Rh2HfSn in I4/mmm, (112) surface
functional: r2SCAN
workfunction: 4.21 eV

Sc<sub>2</sub>WRu<sub>5</sub>B<sub>2</sub> in P4/mbm, no. 127, (100)-oriented surface
functional: r2SCAN
workfunction: 3.88 eV

Mn<sub>5</sub>FeCo<sub>6</sub> in Cmmm, no. 65, (010)-oriented surface
functional: r2SCAN
workfunction: 4.39 eV

TiTa<sub>4</sub>N<sub>5</sub> in R-3m, no. 166, (01-18)-oriented surface
functional: r2SCAN
workfunction: 4.64 eV

BaCuAl in P2<sub>1</sub>3, no. 198, (100)-oriented surface
functional: r2SCAN
workfunction: 2.81 eV

Sc<sub>2</sub>Hf<sub>8</sub>Sn<sub>2</sub>N<sub>9</sub> in R-3m, no. 166, (0001)-oriented surface
functional: r2SCAN
workfunction: 4.97 eV

orthorhombic TbIr2P in Pnma, (101) surface plane
functional: r2SCAN
workfunction: 2.87 eV

WNiPd in Pmmn, no. 59, (102)-oriented surface, spin polarization neglected
functional: r2SCAN
workfunction: 5.08 eV

VRu<sub>3</sub>Ir<sub>2</sub> in Cmcm, no. 63, (010)-oriented surface
functional: r2SCAN
workfunction: 4.93 eV

KPtGa<sub>4</sub>Ge<sub>2</sub> in P4/mmm, no. 123, (101)-oriented surface
functional: r²SCAN+rVV10
workfunction: 3.16 eV

HfCuSi in Pnma, (001) surface
functional: r2SCAN
workfunction: 4.56 eV

Ca<sub>2</sub>ThO<sub>3</sub> in P6<sub>3</sub>/mmc, no. 194, (21-30)-oriented surface
functional: r2SCAN
workfunction: 2.45 eV